We ran r²SCAN on Sc2Pd3PtGa2 (space group P3m1) and found that its total magnetic moment per atom is 0.00 μB per atom.

When MoSiC₂ (space group No. 160) is calculated with r²SCAN, the total magnetic moment per atom is 0.00 μB per atom.

We ran r²SCAN on Sc₁₁TiCo₇B₁₆ (space group No. 191) (remark: the magnetic order is undecided) and found that its total magnetic moment per atom is 0.28 μB per atom.

We ran r²SCAN+rVV10 on La₂TiAu₄O₂ (space group No. 139) and found that its total magnetic moment per atom is 0.00 μB per atom.

When Zn₂HfO₄ (space group No. 31) is calculated with r²SCAN, the total magnetic moment per atom is 0.00 μB per atom.

We ran r²SCAN+U on YPtCrO₅ (space group No. 19) (remark: the magnetic order is undecided) and found that its total magnetic moment per atom is 0.38 μB per atom.

We ran r²SCAN on HgAu₂In₄Te₈ (space group No. 111) and found that its total magnetic moment per atom is 0.00 μB per atom.

We ran r²SCAN on YMn₂Ga₂ (space group No. 139) and found that its total magnetic moment per atom is 0.00 μB per atom.

We ran r²SCAN on BaTa₃Zn₅ (space group No. 13) and found that its total magnetic moment per atom is 0.00 μB per atom.

We ran r²SCAN+U on HoCdMnScO₆ (space group No. 146) (remark: 4f moments left out) and found that its total magnetic moment per atom is 0.00 μB per atom.

We ran r²SCAN+rVV10 on Sc₂GeSe₅ (space group No. 15) and found that its total magnetic moment per atom is 0.00 μB per atom.

When GaNbO3 (space group Pc) is calculated with r²SCAN, the total magnetic moment per atom is 0.00 μB per atom.